Calculated properties

We ran DFT-PBEsol on a (10-10) slab of Y-Ga-Pb compound YGaPb (space group P-62m) (d_slab = 6.6 Å) and found that its work function is 3.59 eV.